{"compound": "RuKF6", "space_group": "R-3", "method": "SevenNet-l3i5 (machine-learned potential)", "incompressibility [GPa]": 6}